DFT results

| Formula | Space group | Case | Functional | Remark | Result |
|---|---|---|---|---|---|
| aluminum | Fm$\bar{3}$m, #225 | tensile loading in the [111] direction, uniaxial stress state | DFT-r2SCAN | - | σ$_{true}$ (tension, ε = 1%) 1.18 GPa; σ$_{true}$ (tension, ε = 2.5%) 2.82 GPa; σ$_{true}$ (tension, ε = 5%) 5.17 GPa; σ$_{true}$ (tension, ε = 7.5%) 7.20 GPa; σ$_{true}$ (tension, ε = 10%) 8.85 GPa; σ$_{true}$ (tension, ε = 12.5%) 10.2 GPa |
| amorphous indium gallium zinc oxide with an atomic ratio of In:Ga:Zn = 10:1:1 | - | H atom (of a hydroxyl; nearest O at 1.003 and 1.62 Å; its O has Zn at 2.13 Å (which has 5 O), In at 2.20 Å (6 O), In at 2.28 Å (5 O)) at interstitial H (charge +1; as a hydroxyl; nearest metals Zn at 2.4 Å, In at 2.6 Å, Ga at 2.6 Å, In at 2.7 Å and In at 2.8 Å) | DFT-r2SCAN | such values missed their lab check, which had only other elements; a learned potential made the glass | C_Q(²H) 0.184 MHz; quadrupolar asymmetry parameter η$_{Q}$ 0.04 |
| cyclo-C(CCH$_{2}$)CCHCHCH_ads at the Ni/Si-terminated NiSi(111) surface | - | - | rev-vdW-DF2 | this method missed its lab check | formation energy (reference species: CH$_{4}$(g), H$_{2}$(g)) 7.45 eV |
| Ga(NEt2)3 adsorbed on hydroxylated α-Al2O3(0001), with 15.3 bridging OH per nm² | - | not dissociated, surface concentration 0.73E14 cm-2 | HSE06-D3//r2SCAN+rVV10 | not checked against measurements; counts from the monomer, though the vapour can be largely dimers; a bond of the surface opens | adsorption energy (negative if bound) -1.49 eV |
| AlMe2Cl adsorbed on TiN(111), with a full layer of O in the places of the next N, and H on one O in three | - | not dissociated, surface concentration 1.08E14 cm-2 | r2SCAN+rVV10 | not checked against measurements; an idealized termination; counts from the monomer, though the vapour can be largely dimers | adsorption energy (negative if bound) -1.97 eV |
| amorphous ternary oxide containing indium and gallium in a mole ratio of 1 to 2 | - | O atom (bonded to 1 In and 2 Ga; 3.56 Å from the defect) at an O vacancy (charge 0; the missing O was bonded to 2 In and 2 Ga; nearest metals Ga at 1.8 Å, In at 1.8 Å, Ga at 2.2 Å, In at 2.8 Å and Ga at 3.5 Å) | DFT-r2SCAN | not checked against measurements; a learned potential made the glass; includes a lasting rearrangement of the glass; with the core hole its sign may differ | O 1s XPS binding energy shift (initial-state approximation) referenced to the mean of all O sites in the defect-free film 0.14 eV; change in the atom's initial-state O 1s binding energy on introducing the defect -0.37 eV |
| gaseous Cu(NH2) | - | name: amidocopper | ωB97M-V//ωB97X-D3(BJ) | - | N 2p contribution to the orbital from which the electron is removed in vertical ionisation 72 %; Cu 3d contribution to the orbital from which the electron is removed in vertical ionisation 14 %; Cu 4s contribution to the orbital from which the electron is removed in vertical ionisation 8 %; root-mean-square orbital radius r$_{rms}$ of the electron removed by vertical ionization 1.4 Å |
| first intermediate in the aqueous cleavage of the Si-N bond of Si(NH2)2-NH in the ring Si(NH2)2NH(SiH2NH)3 (a cluster model of silicon nitride) by HF | - | 3 further explicit waters, etchant at 1 mol/L, associative path; at this point: adduct | ωB97M-V/SMD//B3LYP-D4 | - | Si(central)–N(leaving) Wiberg index 0.76; q$_{IAO}$(central Si) 1.74 e; leaving-nitrogen IAO charge -1.18 e; Si-F WBO (newly formed bond) 0.43 |
| reaction chain-C6* → 2 CCC* on Al/Co-terminated CoAl(110) | - | chain-C6: a chain of bare carbon atoms | optB88-vdW//rev-vdW-DF2 | not checked against measurements; the program warned about an electronic state | reaction energy with each species adsorbed separately 0.19 eV |
| F-terminated m-HfO$_{2}$($\bar{1}$11) (18.3 F nm⁻²) | - | ligand transfer F* + Si(CH3)4 → CH3* + SiF(CH3)3, which hands CH3 to a top Hf atom (originally bonded to 5 F and 3 O), 1.31 nm² slab cell | rev-vdW-DF2//r2SCAN+rVV10 | not checked against measurements; other bonds change too; the starting site has a lower form; the surface is metastable, as it has a lower form | reaction energy before product desorption, relative to the separated reactants 0.59 eV |
| amorphous InGaZnO$_{4}$ (a-InGaZnO$_{4}$) | - | O atom (bonded to 2 In and 1 Zn; 3.59 Å from the defect) at an O vacancy holding one H (charge +1; as H on metal; the missing O was bonded to 1 In, 1 Ga and 1 Zn; nearest metals In at 1.9 Å, Ga at 2.3 Å, Zn at 2.4 Å, In at 2.8 Å and In at 3.4 Å) | HSE06 on r2SCAN geometries | such values missed their lab check; a learned potential made the glass | electric quadrupole coupling constant C_Q of the O-17 nucleus 5.15 MHz |
| amorphous SiO$_{2}$ with 4.1 Si-CH$_{3}$ groups/nm² | - | C atom (in a molecule with no bond to the surface; bonded to 3 H and N; one of 4 alike) of intact adsorbed Zr(NEtMe)4, adsorbed at a surface density of 0.69 × 10¹⁴ per cm² | PBEsol ΔSCF on r2SCAN+rVV10 geometries | not checked against measurements; one small patch, and a learned potential made the glass | C 1s binding energy shift relative to C bonded to 3 H and N in gas-phase TEMAZ -0.86 eV |
| SiClF$_{2}$(a) → SiClF(a) + F(a) on the Si-terminated (10$\bar{1}$2) face of TaSi$_{2}$ | - | - | r2SCAN+rVV10//rev-vdW-DF2 | the same calculation in rev-vdW-DF2 missed its lab check; the top lies below the separated reactants or products | activation energy (E$_{a}$) relative to the adsorbed reactant state 0.23 eV |
| NiCl$_{2}$(10$\bar{1}$4) | - | reaction Ni(CH3CN)* + CH3CN(g) → Ni(CH3CN)2* at a top Ni atom (originally bonded to 5 Cl), 1.44 nm² slab cell | RPBE//r2SCAN+rVV10 | not checked against measurements | reaction energy ΔE for taking up the ligand 0.77 eV |
| bare Mo(110) | - | reaction H2O → OH* + H* (dissociative adsorption), 1.12 nm² cell | r2SCAN+rVV10 | this method missed its lab check on barriers | activation barrier relative to the adsorbed state 0.37 eV; saddle-point energy relative to the separated reactants -0.43 eV; energy barrier of the reverse step 1.93 eV |
| ligand redistribution SiH$_{3}$N(CH$_{3}$)$_{2}$(g) + BCl$_{3}$(g) → SiH$_{2}$ClN(CH$_{3}$)$_{2}$(g) + BHCl$_{2}$(g) | - | - | ωB97M-V//ωB97X-D3(BJ) | - | Eckart κ(T) for the highest transition state at T = 100 °C 1; Eckart κ(T) for the highest transition state at T = 200 °C 1; Eckart κ(T) for the highest transition state at T = 300 °C 1; Eckart κ(T) for the highest transition state at T = 400 °C 1 |
| Si–N scission of a water-solvated silicon nitride cluster (Si(NH$_{2}$)$_{2}$(OH)-NHSiH$_{3}$) by HF in combination with the H$_{3}$O⁺ cation | - | associative reaction path, 1 M etchant as a preformed complex, 3 added explicit waters | ωB97M-V/SMD//B3LYP-D4 | this method missed its lab check | electronic energy of the pre-reaction complex with respect to the separated reactants -102.0 kJ/mol; electronic energy of the first transition state (Si–F bond formation with hydrogen transfer) with respect to the isolated reactants -83.2 kJ/mol; electronic energy of INT1 (adduct) relative to the isolated reactants -143.9 kJ/mol; electronic energy ΔE of the second TS (transfer of 2 H) measured from the separated reactants -142.9 kJ/mol; electronic energy change on forming the second intermediate (an adduct) from the isolated reactants -198.5 kJ/mol; TS3 electronic energy referenced to the free reactants (Si-O bond-forming step) -162.8 kJ/mol |
| CH$_{3}$O adsorbed at the Ni-terminated (100) face of δ-Ni$_{2}$Si, with axes b < a < c | - | - | RPBE//rev-vdW-DF2 | the same calculation in rev-vdW-DF2 missed its lab check | ΔE$_{f}$ (vs. CH$_{4}$(g), H$_{2}$O(g), H$_{2}$(g)) 1.06 eV |
| adatom of H on the S face on free-standing monolayer MoSSe (Janus 2H) | - | - | rev-vdW-DF2 | not checked against measurements | E$_{f}$(q = 0), H$_{2}$ gas reference 1.57 eV |
| gas-phase reaction AlH2(hfac) → AlH(hfac) + H | - | hfac: hexafluoroacetylacetonate | rev-vdW-DF2//PBE0-D3(BJ) | not checked against measurements | Δ$_{r}$H(298 K) 273.5 kJ/mol |
| the reaction CH3CH* → CH3C* + H* on Si-terminated hexagonal MoSi2(10-11) | - | - | r2SCAN+rVV10//rev-vdW-DF2 | not checked against measurements | reaction energy with each species adsorbed separately 0.16 eV |
| reactant complex of the gas-phase abstraction Ru(cymene)(tmm) + H → Ru(cyclo[C(CH(CH2)(CH3))CHCHC(CH3)CHCH])(tmm) + H2 | - | doublet; cymene: p-cymene, tmm: trimethylenemethane | PW6B95-D3(BJ)//ωB97X-D3(BJ) | not checked against measurements | relative enthalpy ΔH at 298 K (isolated reactants taken as zero) -1.4 kJ/mol |
| indium phosphide | F$\bar{4}$3m, #216 | uniaxial tension along [100] superimposed on a constant hydrostatic tensile stress of 2 GPa, other stress components relaxed, stress and strain relative to the hydrostatic state | DFT-r2SCAN | - | σ$_{true}$ (tension, ε = 30%) 18.1 GPa; σ$_{true}$ (tension, ε = 32.5%) 18.5 GPa; σ$_{true}$ (tension, ε = 35%) 18.7 GPa; σ$_{true}$ (tension, ε = 37.5%) 18.6 GPa; σ$_{true}$ (tension, ε = 40%) 18.2 GPa |
| zinc-blende GaSb | F-43m | Mn on Ga's site | DFT-HSE06 | - | r$_{min}$(Mn–Sb), charge state q = 0 2.67 Å; off-center distance of the Mn dopant, charge state 0 0.08 Å; r$_{min}$(Mn–Sb), charge state q = -1 2.66 Å; off-center distance of the Mn dopant, charge state -1 0.09 Å |